DFT results

calcium iridium silicide (CaIrSi3) (I4mm); GGA-PBE; net magnetic moment 0.0 μB per atom
thorium hafnium antimonide (Th3HfSb5) (P63/mcm); r²SCAN+rVV10; net magnetic moment 0.0 μB per atom
intermetallic Ba2Pt (R-3m); GGA-PBE; net magnetic moment 0.0 μB per atom
manganese tungsten oxide (MnW2O4) (I41/amd); r²SCAN+U; net magnetic moment 0.0 μB per atom
potassium titanium fluoride (K2TiF6) (Fm-3m); r²SCAN; net magnetic moment 0.0 μB per atom
yttrium rhodium silicide (Y8Rh3Si9) (Pm); r²SCAN; net magnetic moment 0.0 μB per atom
LiCeMgHg (F-43m); r²SCAN; net magnetic moment 0.0 μB per atom
potassium erbium telluride (KErTe2) (R-3m); rev-vdW-DF2 (remark: 4f moments left out); net magnetic moment 0.0 μB per atom
intermetallic SrLaMg2 (Fm-3m); GGA-PBE; net magnetic moment 0.0 μB per atom
TlNO2 (Cmc21); r²SCAN; net magnetic moment 0.0 μB per atom
EuWO4Cl (P-1); r²SCAN (remark: the magnetic order is undecided); net magnetic moment 0.9 μB per atom
BiSeI (Pnma); r²SCAN+D3; net magnetic moment 0.0 μB per atom
sodium tungsten oxide (Na2W2O7) (C2/m); GGA-PBE; net magnetic moment 0.0 μB per atom
cesium silver iron fluoride (CsAgFeF6) (P4/nmm); r²SCAN+U; net magnetic moment 0.0 μB per atom
gallium aluminum antimonide (GaAlSb2) (P-4m2); HSEsol; net magnetic moment 0.0 μB per atom
Cs3CoS3 (C2/c); r²SCAN; net magnetic moment 0.0 μB per atom